Computed values

Within PBE+D3(BJ), monoclinic ZnCd2MgSe4 (No. 8) (same cell size and shape as MgCd2ZnS4) is found to have a theoretical energy band gap of 1.34 eV.